- SrY₃Rh₈ (space group #160): r2SCAN unscreened free-electron (Drude) plasma energy 3.96 eV, minimum Drude plasma frequency over polarization directions 3.74 eV, lowest bulk plasmon energy 9.73 eV, negative of the ratio of the real to the imaginary part of the permittivity at 633 nm 0.79, solar energy absorption of an opaque layer 33 %, daylight transmittance of a 10 nm film 24 %
- TiNiZn₂ (space group #216): r2SCAN unscreened free-electron (Drude) plasma energy 2.91 eV, lowest bulk plasmon energy 14.81 eV, interband absorption edge 0.60 eV, solar energy absorption of an opaque layer 45 %, daylight transmittance of a 10 nm film 27 %, average interband dielectric loss factor ε″ over the 800–2500 nm band 35
- Sc₄AuSnN (space group #63): r2SCAN unscreened free-electron (Drude) plasma energy 1.65 eV, minimum Drude plasma frequency over polarization directions 1.52 eV, lowest bulk plasmon energy 13.54 eV, solar energy absorption of an opaque layer 52 %, daylight transmittance of a 10 nm film 26 %, hyperbolic bandwidth 0.00 eV
- Dy₂B₄C (space group #71): r2SCAN unscreened free-electron (Drude) plasma energy 4.45 eV, minimum Drude plasma frequency over polarization directions 3.73 eV, lowest bulk plasmon energy 18.58 eV, negative of the ratio of the real to the imaginary part of the permittivity at 633 nm 0.17, solar energy absorption of an opaque layer 49 %, daylight transmittance of a 10 nm film 42 %
- FeCoIr₂ (space group #123): r2SCAN unscreened free-electron (Drude) plasma energy 4.33 eV, negative of the ratio of the real to the imaginary part of the permittivity at 633 nm 0.32, solar energy absorption of an opaque layer 29 %, daylight transmittance of a 10 nm film 9 %, average interband dielectric loss factor ε″ over the 800–2500 nm band 72
- AuCu3-type YTl3 (space group Pm-3m): r2SCAN unscreened free-electron (Drude) plasma energy 6.52 eV, lowest bulk plasmon energy 11.10 eV, negative of the ratio of the real to the imaginary part of the permittivity at 633 nm 0.98, solar energy absorption of an opaque layer 24 %, daylight transmittance of a 10 nm film 24 %, average interband dielectric loss factor ε″ over the 800–2500 nm band 43
- Hf₂N (space group #58): r2SCAN unscreened free-electron (Drude) plasma energy 4.00 eV, minimum Drude plasma frequency over polarization directions 3.31 eV, solar energy absorption of an opaque layer 50 %, daylight transmittance of a 10 nm film 37 %, average interband dielectric loss factor ε″ over the 800–2500 nm band 22
- Ca₃ZnIn₃Ge₂ (space group #189): r2SCAN unscreened free-electron (Drude) plasma energy 3.40 eV, lowest bulk plasmon energy 12.52 eV, solar energy absorption of an opaque layer 41 %, daylight transmittance of a 10 nm film 15 %, hyperbolic bandwidth 0.00 eV, average interband dielectric loss factor ε″ over the 800–2500 nm band 27
- HfPd5Ag2 (space group I4/mmm): r2SCAN unscreened free-electron (Drude) plasma energy 3.31 eV, minimum Drude plasma frequency over polarization directions 3.11 eV, lowest bulk plasmon energy 8.85 eV, solar energy absorption of an opaque layer 40 %, daylight transmittance of a 10 nm film 15 %, hyperbolic bandwidth 0.00 eV
- La₂Pd₃ZnSi₄ (space group #115): r2SCAN unscreened free-electron (Drude) plasma energy 4.64 eV, minimum Drude plasma frequency over polarization directions 2.90 eV, lowest bulk plasmon energy 14.92 eV, solar energy absorption of an opaque layer 44 %, daylight transmittance of a 10 nm film 30 %, hyperbolic bandwidth 0.00 eV
- ScAu (space group #62): r2SCAN unscreened free-electron (Drude) plasma energy 2.96 eV, minimum Drude plasma frequency over polarization directions 2.41 eV, lowest bulk plasmon energy 11.89 eV, negative of the ratio of the real to the imaginary part of the permittivity at 633 nm 0.19, solar energy absorption of an opaque layer 44 %, daylight transmittance of a 10 nm film 36 %
- TaRhIrPd (space group #47): r2SCAN unscreened free-electron (Drude) plasma energy 4.67 eV, minimum Drude plasma frequency over polarization directions 4.39 eV, lowest bulk plasmon energy 9.56 eV, solar energy absorption of an opaque layer 41 %, daylight transmittance of a 10 nm film 9 %, hyperbolic bandwidth 0.00 eV